r2SCAN+rVV10 predicts that cubic zinc-blende AlN with 4.17% of the cations substituted by In and 4.17% by Lu (stress-free, one quasi-random Al44In2Lu2N48 cell) has an ECN of N of 3.9 and an average bond length of N of 1.905 Å.

HSE06 ΔSCF on r2SCAN+rVV10 geometries gives a Br atom (bonded to Ti, and to Al of the surface; Br-Ti 2.63 Å, Br-surface Al 2.41 Å) of intact adsorbed TiBr4 on clean α-Al2O3(0001) surface (coverage 0.73 per nm²) (remark: its lab check passed, but had no case like this; partly dissociated, with a bond stretched by over 18%) a Br 3d5/2 core-level binding energy (CLBE, from the surface's pre-adsorption vacuum level, aligned to one measured peak) of 74.97 eV.